Simulation summary

1. N<sub>5</sub>Ta<sub>3</sub>VZr (space group P3m1): r2SCAN+SOC formation energy -1.3 eV per atom
2. Be<sub>2</sub>Se<sub>3</sub>TeZn<sub>2</sub> (space group Pm), +2% biaxial strain in the (100) plane, other dimensions held: r2SCAN+SOC strain energy 8.162 meV/atom, half-trace of the in-plane stress tensor (compression negative) 2.947 GPa
3. Cs<sub>2</sub>K<sub>3</sub>NaRb<sub>2</sub>S<sub>4</sub> (space group Fmm2): DFT-PBEsol formation energy -1.1 eV per atom
4. CdHgS2 (space group P-4m2): DFT-PBEsol (remark: doubtful: two programs disagree under PBEsol) mean phonon thermal conductivity κ<sub>ph</sub> at a temperature of 300 K 2.218 W m-1 K-1, phonon thermal conductivity perpendicular to the c-axis at 300 K 2.456 W m-1 K-1, directionally averaged lattice thermal conductivity at 300 K without isotope scattering 2.242 W m-1 K-1